Computed values

## InAlO3 in C2/m
HSE06@PBE results
calculated bandgap energy: 3.56 eV

## NbSiC2 in P63mc
PET-OMAD-S (machine-learned potential) results
bulk modulus B$_{0}$: 195 GPa

## Sb2S2Te in I4/mmm, at 1.5 GPa
DFT (r2SCAN) results
lattice constant a: 4.471 Å
unit-cell parameter c: 12.49 Å
crystal density: 5.790 g/cm³
mean nearest-neighbour distance: 2.837 Å
minimum first-shell distance around Te: 3.591 Å
largest Te–ligand distance in the first coordination shell: 3.840 Å

## AlB$_{5}$N$_{6}$ in R32, rhombohedral, +1.6% [11$\bar{2}$0] uniaxial strain, lateral dimensions fixed
PBE+D3(BJ) results
directionally averaged hole effective mass (harmonic mean): 1.013 m_0
ΔE vs. the undeformed cell: 5.412 meV per atom
uniaxial stress (tension positive): 11.56 GPa

## NaLiY$_{2}$Se$_{4}$ in Cm, monoclinic, keeping the NaLiY$_{2}$S$_{4}$ lattice
DFT (r2SCAN) results
directionally averaged hole effective mass (harmonic mean): 0.406 m_0

## AgCrHfS$_{4}$ in P2/m, monoclinic, +0.8% uniaxial strain parallel to [100]
DFT (PBE) results
magnetic moment per atom: 0.43 μB per atom

## WS3 in Pm-3m
PET-OMat-S (machine-learned potential) results
E − E(P6/mmm): 43.75 meV per atom

## PdSn$_{4}$ in Ccce, orthorhombic
TPSS results
calculated bandgap energy: 0.00 eV

## HfTi$_{2}$VSi$_{8}$ in Pm, monoclinic
PET-OMAD-S (machine-learned potential) results
lowest q = 0 optical phonon frequency ν$_{opt}$ (minus sign if imaginary): 132.1 cm-1

## Ir2PtNiSi4 in Pm
PET-OMat-S (machine-learned potential) results
remark: without LO-TO splitting
ω$_{max}$(Γ): 435 cm-1

## Ti$_{2}$SiTe$_{6}$ in C2/m, monoclinic, ε$_{biax}$ = +2% in the (001) plane, all other strains zero
rev-vdW-DF2 results
remark: doubtful
ΔE vs. the undeformed cell: 7.380 meV per atom

## carbon, nanosheet, in-plane uniaxial ε = +0.5%, ⊥ shortest lattice translation
hybrid DFT (HSE06) results
calculated bandgap energy: 0.00 eV

## InGa3Sb3As in Amm2
DFT (r2SCAN) results
formation energy: -0.22 eV/atom

## Cr$_{4}$V$_{2}$Si$_{5}$ in Ibam, orthorhombic
DFT (PBE) results
volume per atom: 12.3 Å³/atom

## thenardite (anhydrous sodium sulfate), +1% uniaxial strain parallel to [100]
PET-MAD-S 1.6 (machine-learned potential) results
ΔE vs. the undeformed cell: 0.278 meV per atom
uniaxial stress (tension positive): 0.713 GPa

## GeGa$_{2}$Te$_{4}$ in I$\bar{4}$m2, tetragonal, pressurized to 3 GPa
DFT (PBEsol) results
lattice constant a: 5.647 Å
unit-cell parameter c: 11.04 Å
crystal density: 6.818 g/cm³
mean nearest-neighbour distance: 2.758 Å
⟨d$_{NN}$⟩ (Ga site, 6-fold coordination): 2.800 Å

## Ba$_{2}$Bi in I4/mmm, tetragonal
DFT (PBE) results
volume per atom: 46.2 Å³/atom

## LiInCl$_{4}$, nanosheet
hybrid DFT (HSE06) results
calculated E$_{g}$^dir: 4.926 eV

## infinite-layer CaCuO$_{2}$, ε$_{biax}$ = +3.6% in the (001) plane, all other strains zero
DFT (PBE) results
average DOS within approximately ±0.2 eV of the Fermi level: 0.243 states/eV per atom
average v$_{F}$: 5.243 10⁵ m/s
ΔE vs. the undeformed cell: 38.99 meV per atom
average in-plane stress (tensile positive): 13.03 GPa

## rutile SnO2 in P42/mnm, -1.5% uniaxial strain along [001]
DFT-LDA results
directionally averaged hole effective mass (harmonic mean): 1.375 m_0
ΔE vs. the undeformed cell: 2.570 meV per atom
uniaxial stress (tension positive): -4.613 GPa

## LiAg2Al in Pm-3m
DFT-LDA results
remark: doubtful: it includes the strain energy of another functional's geometry
total energy with respect to the Fm$\bar{3}$m-ordered phase: 64.15 meV per atom

## FePdB$_{2}$ in I$\bar{4}$m2, tetragonal
MACE-MPA-0 (machine-learned potential) results
formation energy: -0.08 eV/atom

## Sn$_{3}$Se$_{2}$Te in P$\bar{3}$m1, trigonal, ε$_{biax}$ = +1.5% in the (0001) plane, all other strains zero
SevenNet-0 (machine-learned potential) results
lowest q = 0 optical phonon frequency ν$_{opt}$ (minus sign if imaginary): -50.08 cm-1

## AlGaP$_{2}$ in P$\bar{4}$m2, tetragonal, -0.75% uniaxial strain parallel to [110]
DFT (PBE) results
lattice constant a: 3.888 Å
unit-cell parameter c: 5.513 Å
crystal density: 3.161 g/cm³
mean nearest-neighbour distance: 2.381 Å
minimum first-shell distance around Al: 2.380 Å
largest Al–ligand distance in the first coordination shell: 2.380 Å